| Crystal | Functional | Breaking P-H bond distance at the TS [angstrom] | TS imaginary mode frequency with a frozen slab (absolute value) [cm-1] | Total net Bader charge of the adsorbed species in the TS geometry [e] | ZPE correction to the forward barrier [eV] |
|---|---|---|---|---|---|
| hydrogen loss from adsorbed PH3 (PH3* → PH2* + H*) on the Ni/Si-terminated NiSi(010) slab with bulk axes b < a < c | rev-vdW-DF2 | 1.49 | 92 | -0.10 | -0.05 |